Simulation summary

Calculations on the reaction [C4H9O3P]H* + Hf(NMe2)4 → [C4H9O3P]Hf(NMe2)3* + HNMe2 (Hf(NMe2)4 = tetrakis(dimethylamido)hafnium) at a full inhibitor layer of butylphosphonic acid (bound by BuPO3H2 → PC4H10O3* + ½ H2; 5.6 per nm²), less one molecule per cell, on TiN(100) (clean surface) (1.78 nm² supercell) with r2SCAN+rVV10 (remark: not checked against measurements) yield a reaction energy (from the separated reactants to the adsorbed products) of 0.89 eV and a reaction energy (from the separated reactants to the separated products) of 0.49 eV.